DFT results

1. In$_{5}$AlAs$_{6}$ [No. 146], Cu$_\text{i}^{0}$ center, 24-atom cell, from the pure elements: r2SCAN (remark: doubtful) formation energy E$_{f}$ 1.82 eV
2. MgScZr [No. 107], (110) surface plane, 11.3 Å film: PBEsol D(E) averaged from about 0.2 eV below to about 0.2 eV above E$_{F}$ 1.201 states/eV per atom
3. TiTa$_{2}$NbC$_{4}$ [No. 119], (100) surface plane, 6.6 Å film: PET-OMat-S (machine-learned potential) surface formation energy 1.32 J/m2
4. SrY$_{4}$Se$_{5}$ [No. 166]: PBEsol enthalpy of formation -1.90 eV/atom
5. BaCa$_{2}$Mg [No. 123], (110) surface plane, 8.3 Å film: HSE06 workfunction 2.47 eV
6. SrIn2N2 [P63/mmc], (11-20) surface, 3.5 Å film: HSE06 ionization potential (IP) 3.31 eV
7. Mg$_{2}$LaNi$_{9}$ [No. 166], V$_\text{Ni}^{0}$ center (site 1 of 3), 36-atom cell, from the pure elements: HSE06 (remark: doubtful: it includes the strain energy of another functional's geometry) formation energy E$_{f}$ 0.93 eV
8. Ge$_{5}$Te$_{6}$ [No. 12]: r2SCAN lattice parameter a 7.168 angstrom, lattice parameter b 12.56 angstrom, lattice parameter c 7.146 angstrom
9. Rh2CuGe [Fm-3m], neutral N interstitial, 32-atom cell, from the pure elements: r2SCAN formation energy E$_{f}$ 3.14 eV
10. LaSc5Zn4, (101) film, about 10 Å thick (on the ordered crystal's own axes), with Hf for the outermost Sc: HSE06 D(E) averaged from about 0.2 eV below to about 0.2 eV above E$_{F}$ 0.650 states/eV per atom
11. NbMoPt$_{4}$ [No. 47], (110) surface plane, 6.8 Å film: r2SCAN D(E) averaged from about 0.2 eV below to about 0.2 eV above E$_{F}$ 0.724 states/eV per atom
12. Nb3WCN3 [P3m1]: HSE06 D(E) averaged from about 0.4 eV below to about 0.4 eV above E$_{F}$ 0.097 states/eV per atom
13. In2Al3P2As3 [C2], (100) surface, 13.6 Å film: HISS calculated minimum direct band gap 2.062 eV
14. Ni$_{2}$Ga$_{2}$Al, slab cut parallel to the (11$\bar{2}$0) plane, about 8 Å thick (on the ordered crystal's own axes): HSE06 D(E) averaged from about 0.2 eV below to about 0.2 eV above E$_{F}$ 0.323 states/eV per atom
15. Sc$_{3}$Ru$_{2}$Au [No. 123], (110) surface plane, 9.2 Å film: HISS workfunction 4.02 eV
16. ZrAgAl [No. 63]: PET-OMAD-S (machine-learned potential) (remark: without LO-TO splitting) maximum zone-center phonon frequency (no LO-TO splitting) 421 cm⁻¹